| formula | symmetry | system | theory | remark | result |
|---|---|---|---|---|---|
| ordered Ga0.875Al0.125As | F-43m, #216 | point defect Cd_Ga, ordered-alloy host, Wyckoff position 24g, coordinated by 4 As atoms (mean bond length 2.46 Å) | DFT-r2SCAN | - | cadmium Bader net charge at a total defect charge of -1 0.52 e |
| Y3Al5O12 garnet | - | point defect Cd_Y | DFT-r2SCAN | - | cadmium Bader net charge at a total defect charge of -1 1.34 e |
| cubic ZnTe | - | point defect Cd_Zn | r2SCAN+rVV10 | - | cadmium Bader net charge at a total defect charge of 0 0.56 e |
| CdF2(111) | - | top Cd atom (originally bonded to 7 F) carrying 1 HCOO (the surface has 1 F fewer), 1.50 nm² cell | r2SCAN+rVV10 | a state may be metastable | Bader charge q of the cadmium atom 1.51 e; sum of the Bader charges of the ligands -0.69 e; Cd atom outward displacement 0.00 Å; shortest bond distance from the Cd atom to the surface 2.30 Å; number of surface atoms still bonded to the Cd atom 6 |
| cubic BP | - | point defect Cd_B | DFT-r2SCAN | - | cadmium Bader net charge at a total defect charge of +1 0.43 e; cadmium Bader net charge at a total defect charge of 0 0.41 e; cadmium Bader net charge at a total defect charge of -1 0.37 e |